Task: estimate the GGA-PBEsol result for the As2Ga2InSb (1 0 0) surface (space group I-4m2) (10.5 Å slab).
Answer: E_surf 0.58 J m⁻²

Q: What does r2SCAN+rVV10 give for the Zn3Zr2 (1 1 0) surface (space group Fdd2) (7.7 Å slab)?
A: The E_surf is 2.03 J m⁻².

Task: estimate the r²SCAN result for the AgPd8Zn2 (0 1 0) surface (space group Immm) (10.3 Å slab).
Answer: average nearest-neighbor distance ⟨d_NN⟩ 2.597 Å, separation of the film's two opposite outermost atomic planes 9.474 Å and shortest interatomic contact 2.532 Å

Q: What does PET-OMat-S (machine-learned potential) give for a Pd_{Au} center (8-fold site) in Au3Ca2SnZn4 (space group C222) (sublattice concentration 1/9)?
A: The substitution energy E_sub is -0.36 eV.

Task: estimate the HSE result for O6Pb3Sn (space group R-3).
Answer: computed minimum direct energy gap 2.555 eV

Q: What does BEEF-vdW give for ordered Hf0.5Ti0.5Au4Zn3 (space group Cmmm)?
A: The optical reflectivity at a wavelength of 589 nm is 65.83 %, the index of refraction n for 589 nm light is 2.165, the 589 nm extinction coefficient is 3.915, the index of refraction n for 193 nm light is 1.343 and the 193 nm extinction coefficient is 1.663.

Q: What does BEEF-vdW give for the (110) surface of Ti2Co (space group I4/mmm) (10.4 Å film) (remark: doubtful: it includes the strain energy of another functional's geometry)?
A: The E_surf is 2.07 J m⁻².

Q: What does HISS give for B4Mn2Mo (space group Immm)?
A: The average DOS within approximately ±0.4 eV of the Fermi level is 0.180 states/eV per atom, the spin polarization near the Fermi level is 0.99 % and the largest local spin magnetic moment μ_spin is 3.252 Bohr magnetons.

Task: estimate the HSE result for an Al_{Cr} center (4-fold site) in C6Cr23 (space group Fm-3m) (sublattice concentration 1/23) (remark: doubtful: it includes the strain energy of another functional's geometry).
Answer: substitution energy E_sub -1.20 eV

Task: estimate the GGA-PBEsol result for a Ni_{Cu} center in CuIrMg2O6 (space group R3) (sublattice concentration 1/4).
Answer: substitution energy E_sub -0.72 eV

Task: estimate the r2SCAN+D3(BJ) result for In2SeS (space group P-3m1).
Answer: computed widest band gap in the vicinity of the Fermi level 1.057 eV and computed highest occupied to lowest unoccupied eigenvalue gap 1.057 eV

Task: estimate the HISS result for the AgF8La2 (0 1 0) surface (space group C2/m) (11.3 Å slab) (remark: doubtful: it includes the strain energy of another functional's geometry).
Answer: E_surf 0.41 J m⁻²

Q: What does GGA-PBEsol give for a (010)-cut slab of NbO8TiW2 (about 10 Å thick, orientation given in the ordered crystal's axes, with sulfur in place of the outermost oxygen)?
A: The average DOS within approximately ±0.2 eV of the Fermi level is 0.487 states/eV per atom.

Task: estimate the r2SCAN+rVV10 result for Pd2Te (space group I4/mmm).
Answer: average DOS within approximately ±0.2 eV of the Fermi level 0.464 states/eV per atom and average Fermi velocity 7.969 10⁵ m/s

Q: What does HISS give for a La_{Au}^0 center (site 1 of 3) in Au4GaLa2Si3 (space group P-4m2) (supercell size: 30 atoms)?
A: The average DOS within approximately ±0.4 eV of the Fermi level is 0.278 states/eV per atom.

Task: estimate the DFT-LDA result for the (010) surface of Pd5Te (space group Cmmm) (11.5 Å film).
Answer: average DOS within approximately ±0.2 eV of the Fermi level 0.710 states/eV per atom